{"compound": "the reaction CH3C(CH3)N* → CH3C(CH2)N* + H* on Mo(321)", "method": "rev-vdW-DF2", "C-H distance in the transition state (breaking bond) [Å]": 1.44, "magnitude of the transition state's imaginary frequency (rigid slab) [cm-1]": 877, "net Bader charge on the adsorbate in the transition state [e]": -1.29, "zero-point correction to the forward barrier [eV]": -0.14}
{"compound": "L12 YIn3", "system": "r2SCAN-optimized geometry", "method": "LAK + Boltzmann transport with a constant mean free path", "remark": "the same calculation in r2SCAN missed its lab check", "apparent carrier density from the size of the mean Hall coefficient at 295 K [×10²² cm⁻³]": 3.92, "Hall mobility at 295 K per nm of mean free path [cm²/(V s)]": 1.37}
{"compound": "wurtzite ZnO with 4.17% Cd on the cation sublattice", "system": "relaxed lattice parameters and positions (zero stress), one Zn46Cd2O48 SQS, no configurational averaging", "method": "r²SCAN", "remark": "not checked against measurements", "static permittivity perpendicular to c (at fixed strain)": 8.96, "static permittivity along c (at fixed strain)": 9.81}
{"compound": "Ni2Al3", "space_group": "P-3m1", "system": "interstitial Ni, in an open site, not as a dumbbell, lowest such form found", "method": "r2SCAN + dilute-defect thermodynamics with r2SCAN vibrations", "remark": "not checked against measurements", "log10 of the equilibrium concentration per lattice site at 400 °C (stoichiometric crystal)": -4.2, "log10 of the equilibrium concentration per lattice site at 400 °C (0.2 at.% excess Al)": -5.3, "log10 of the equilibrium concentration per lattice site at 400 °C (0.2 at.% excess Ni)": -2.5}